Calculated properties

| Crystal | Space group | System | Method | Remark | Formation enthalpy [eV] |
|---|---|---|---|---|---|
| Cs2TlCl5 | I4mm | neutral Cl vacancy (1-fold site), 32-atom cell, from the pure elements | r²SCAN+rVV10 | doubtful: it includes the strain energy of another functional's geometry | 1.96 |